{"formula": "Y3In3HfTe8", "sg": "R-3m, rhombohedral", "xc": "r²SCAN+rVV10", "absorptive part of the interband relative permittivity at 3 eV": 11, "absorptive part of the interband relative permittivity at 5 eV": 11}